We ran PET-OMat-S (machine-learned potential) on neutral C at an interstitial site in MnTe₂ (space group Cmcm, #63) (in the manganese-rich limit, using a cell of 24 atoms) (remark: doubtful: it includes the strain energy of another functional's geometry) and found that its formation energy E_f is 2.70 eV.

When Ta2Mo3CrC6 (space group P3m1) is calculated with DFT-HSE06, the density of states within about 0.4 eV of the Fermi energy is 0.319 states/eV per atom.

We ran vdW-DF-C09 on ordered Sr₀.₅Ca₀.₅S (space group I4₁/amd, #141) and found that its average volume per atom is 24.8 Å3/atom.

When Ge substituting for Ta in Ta2N (space group P-31m) (5.56% Ge) is calculated with r2SCAN+SOC, the density of states within about 0.4 eV of the Fermi energy is 0.334 states/eV per atom.

We ran DFT-PBEsol on the (100) surface of Ta2NbW5 (space group I4/mmm) (4.5 Å film) and found that its surface energy is 3.23 J/m2.

We ran MACE-MPA-0 (machine-learned potential) on the (001) surface of GdVO4 (space group I41/a) (11.3 Å film) and found that its surface energy is 0.68 J/m2.

We ran DFT-r2SCAN on a substitutional Pd impurity at the Ru site in RuCo₂NiAl₄ (space group P4/mmm, #123) (1 out of 4) and found that its density of states within about 0.4 eV of the Fermi energy is 0.403 states/eV per atom.

We ran MACE-MPA-0 (machine-learned potential) on the (11-20) surface of PtCuAl (space group P-3m1) (4.2 Å film) and found that its surface energy is 1.21 J/m2.

When the MgCdSSe(010) surface (space group Pm, #6) (10.4 Å thin film) is calculated with DFT (LDA), the electron affinity is 4.22 eV.

We ran DFT-PBEsol on Mn4FeCo3Al4 (space group I4mm) and found that its K0 is 202 GPa.

We ran DFT-PBEsol on the Zr₂Ni₂Sn(100) surface (space group P4₂/mnm, #136) (10.5 Å thin film) and found that its density of states within about 0.2 eV of the Fermi energy is 0.752 states/eV per atom.

When the Ga₂GeTe(110) surface (space group I-42d, #122) (12.6 Å thin film) is calculated with DFT-r2SCAN, the VBM depth below vacuum is 4.81 eV.

We ran DFT-r2SCAN on the Fe₄Pt₅Ni(101) surface (space group P4/mmm, #123) (10.6 Å thin film) and found that its density of states within about 0.2 eV of the Fermi energy is 0.632 states/eV per atom, its spin polarisation near the Fermi level is -51.50 % and its highest spin magnetic moment among all atomic sites is 3.417 Bohr magnetons.

When HfZr₄Se₇Te₃ (space group P3m1, #156) is calculated with optB88-vdW (remark: doubtful: the average over energy may be far from the value at the Fermi level itself, and can even change the other way), the density of states within about 0.4 eV of the Fermi energy is 0.246 states/eV per atom.

We ran r2SCAN+SOC on Na₃Ba₃PBi₂ (space group P-62m, #189) (remark: doubtful: it includes the strain energy of another functional's geometry) and found that its E_f is -0.93 eV atom⁻¹.

When Au₃Sn₃BiSb₂ (space group P1, #1) is calculated with vdW-DF2 (remark: doubtful: it includes the strain energy of another functional's geometry), the E_f is 0.13 eV atom⁻¹.

When the ZrMoO₄(110) surface (space group I4₁/amd, #141) (5.3 Å thin film) is calculated with DFT-HSE06, the magnetic moment is 0.33 μB/atom.

When HfTi₂S₆ (space group C2/m, #12) is calculated with DFT (LDA), the average volume per atom is 18.4 Å3/atom.

We ran DFT-HSE06 on La2NiCuGe2 (space group P-6m2) and found that its density of states within about 0.2 eV of the Fermi energy is 0.297 states/eV per atom.

When a 2D form of ZrTi₂Te₆ (space group P-31m, #162) (thickness 1 layer) is calculated with r2SCAN+rVV10, the average nearest-neighbor distance ⟨dNN⟩ is 2.799 Å, the thickness excluding van der Waals radii is 3.454 Å and the length of lattice vector a is 6.685 Å.

When NaBaAgSnS4 (space group I-4) is calculated with revTPSS (remark: doubtful: it includes the strain energy of another functional's geometry), the E_f is -1.02 eV atom⁻¹.

When the (10-10) surface of NiIn6Bi2 (space group P-62m) (13.8 Å film) is calculated with HISS, the vacuum work function is 4.30 eV.

When the (010) surface of La2InGe (space group Amm2) (13.9 Å film) is calculated with DFT-HSE06 (remark: doubtful: it includes the strain energy of another functional's geometry), the surface energy is 1.08 J/m2.

When a neutral Si vacancy in La5GeSi2 (space group Fmmm) (32-atom cell, from the pure elements) is calculated with DFT-PBEsol, the formation energy E_f is 2.62 eV.

We ran r2SCAN+SOC on a substitutional P impurity at the As site in Sn₂AsTe (space group R3m, #160) (1 out of 7) (remark: doubtful: it includes the strain energy of another functional's geometry) and found that its energy of substitution is 0.18 eV.

When the ordered Ge₀.₂₅Si₀.₇₅(110) surface (space group I-42d, #122) (H-passivated thin film, t = 11.6 Å) is calculated with DFT-PBEsol, the electron affinity is 3.69 eV.

We ran DFT-r2SCAN on a neutral H interstitial in HfSn3O8 (space group P2) (24-atom cell, from the pure elements) and found that its formation energy E_f is 1.58 eV.

When the (10-10) surface of Sc2Co3Ga (space group P63/mmc) (12.9 Å film) is calculated with DFT-HSE06, the calculated bandgap energy is 0.00 eV.

When Ge₂MnTe₄ (space group R-3m, #166) is calculated with r2SCAN+rVV10, the length of lattice vector a is 3.994 Å and the c-axis lattice parameter is 41.33 Å.

When Y₆Pd₃In₂₂Sn₂ (space group P2, #3) (intermediate pair) is calculated with DFT-r2SCAN, the density of states within about 0.4 eV of the Fermi energy is 0.373 states/eV per atom and the pair association energy (negative favors association) is 0.262 eV.

We ran SG4 on RbLiZnO₂ (space group C2/m, #12) and found that its calculated largest energy gap near the Fermi level is 2.183 eV and its calculated E_LUMO − E_HOMO is 2.183 eV.

We ran DFT-PBEsol on Nb₃Fe₇CoAl (space group P3m1, #156) (remark: not the ground state) and found that its density of states within about 0.4 eV of the Fermi energy is 1.178 states/eV per atom, its spin polarisation near the Fermi level is -0.26 % and its highest spin magnetic moment among all atomic sites is 1.247 Bohr magnetons.